isolated In adatom at the A step of stepped Pt(111) (square microfacet); transition-state theory on RPBE with PBEsol's prefactor (remark: the same calculation in r2SCAN+rVV10 missed its lab check on barriers); jump rate per path parallel to the step at its foot, 25 °C: 7.8e+06 s⁻¹; jump rate per path parallel to the step at its foot, 100 °C: 1.1e+08 s⁻¹; jump rate per path parallel to the step at its foot, 250 °C: 2.1e+09 s⁻¹; jump rate per path parallel to the step at its foot, 400 °C: 1.1e+10 s⁻¹
a single Au adatom at a close-packed step of Ta(110); transition-state theory on RPBE with PBEsol's prefactor (remark: the same calculation in r2SCAN+rVV10 missed its lab check on barriers); jump rate per path parallel to the step at its foot, 25 °C: 2e+06 s⁻¹; jump rate per path parallel to the step at its foot, 100 °C: 3e+07 s⁻¹; jump rate per path parallel to the step at its foot, 250 °C: 6.6e+08 s⁻¹; jump rate per path parallel to the step at its foot, 400 °C: 3.7e+09 s⁻¹
isolated Au adatom at the A step of stepped Ti(0001) (square microfacet); transition-state theory on r²SCAN+rVV10 with PBEsol's prefactor (remark: this method missed its lab check on barriers); jump rate per path parallel to the step at its foot, 25 °C: 2e+07 s⁻¹; jump rate per path parallel to the step at its foot, 100 °C: 1.9e+08 s⁻¹; jump rate per path parallel to the step at its foot, 250 °C: 2.6e+09 s⁻¹; jump rate per path parallel to the step at its foot, 400 °C: 1.1e+10 s⁻¹
a single Ir adatom at an A step (with a square microfacet) of Re(0001); transition-state theory on RPBE with r²SCAN+rVV10's prefactor (remark: the same calculation in r2SCAN+rVV10 missed its lab check on barriers); jump rate per path parallel to the step at its foot, 25 °C: 2.2e-10 s⁻¹; jump rate per path parallel to the step at its foot, 100 °C: 6.5e-06 s⁻¹; jump rate per path parallel to the step at its foot, 250 °C: 0.81 s⁻¹; jump rate per path parallel to the step at its foot, 400 °C: 540 s⁻¹
adsorbed Au monomer at a type-B step (triangular microfacet) on Al(111); transition-state theory on RPBE with r²SCAN+rVV10's prefactor (remark: the same calculation in r2SCAN+rVV10 missed its lab check on barriers); jump rate per path parallel to the step at its foot, 25 °C: 6700 s⁻¹; jump rate per path parallel to the step at its foot, 100 °C: 330000 s⁻¹; jump rate per path parallel to the step at its foot, 250 °C: 2.8e+07 s⁻¹; jump rate per path parallel to the step at its foot, 400 °C: 3.3e+08 s⁻¹
isolated Mn adatom at the A step of stepped Mg(0001) (square microfacet); transition-state theory on PBEsol with r²SCAN+rVV10's prefactor (remark: the same calculation in r2SCAN+rVV10 missed its lab check on barriers; the adatom is metastable, as it's lower once it enters or rearranges the surface); jump rate per path parallel to the step at its foot, 25 °C: 2.1e+06 s⁻¹; jump rate per path parallel to the step at its foot, 100 °C: 3.6e+07 s⁻¹; jump rate per path parallel to the step at its foot, 250 °C: 9.3e+08 s⁻¹; jump rate per path parallel to the step at its foot, 400 °C: 5.7e+09 s⁻¹
adsorbed Pd monomer at a type-B step (triangular microfacet) on Ru(0001); transition-state theory on PBEsol (remark: the same calculation in r2SCAN+rVV10 missed its lab check on barriers); jump rate per path parallel to the step at its foot, 25 °C: 1300 s⁻¹; jump rate per path parallel to the step at its foot, 100 °C: 86000 s⁻¹; jump rate per path parallel to the step at its foot, 250 °C: 1e+07 s⁻¹; jump rate per path parallel to the step at its foot, 400 °C: 1.4e+08 s⁻¹